compound	space group	case	method	result
KLiO	I4/mmm	-	r2SCAN+rVV10	⟨γ⟩_Wulff 0.33 J/m2; proportion of the equilibrium particle surface occupied by the dominant facet type 65 %; Wulff shape flatness 1; elongation of the equilibrium crystal shape 1.12; sphericity of the Wulff shape 0.849; E_f of a 5 nm nanoparticle -1.438 eV/atom
Nb₆O₂₁Sr₇	R3̄	-	r2SCAN+rVV10	shear modulus μ 76 GPa; Young's modulus of elasticity 195 GPa
ScAsSe	Pnma	-	r2SCAN	total magnetic moment per atom 0.00 μB per atom
Ir₃Lu₂Os	P6₃/mmc	-	r2SCAN	K0 231 GPa
Rb₂SnTe₅(213) surface	I4/mcm	-	r2SCAN+rVV10	surface formation energy 0.38 J/m2
B₄MnZr	Pbam	-	revTPSS	mean atomic volume 8.7 Å³ per atom
BaMoO₆Si(113) surface	Fddd	-	r2SCAN	surface formation energy 0.63 J/m2
Li₂O₁₁Ta₄(011̄2) surface	R3̄c	-	r2SCAN	surface formation energy 1.08 J/m2
AlCo₂Si₂	P3̄m1	-	r2SCAN	crystal density 5.56 g/cm³; ΔE vs. competing phases 31 meV per atom; E_coh 4.92 eV/atom; DOS(EF) 0.28 per eV per atom
orthorhombic calcium zirconate	-	-	PBEsol	polaron-equation EST for holes 0.65 eV; hole polaron eigenvalue above the VBM from the ab initio polaron equations 1.96 eV; self-trapped hole (STH) rms radius 1.8 Å; hole-polaron maximum atomic displacement Δτ_max 0.18 Å; EST (electron, polaron equations) 0.00 eV; depth of the electron polaron eigenvalue below the CBM from the polaron equations 0.00 eV
Cu₂InSr₂	Immm	-	r2SCAN+rVV10	shear modulus μ 20 GPa; Young's modulus of elasticity 53 GPa
NZr₆	P3̄1m	nickel interstitial (Niᵢ)	r2SCAN	binding energy of a single interstitial Ni atom -0.59 eV; excess volume of the cell with one added Ni atom over the pristine cell 14.0 Å^3; total magnetic moment of the cell with one extra Ni atom relative to the pristine cell 0.00 Bohr magnetons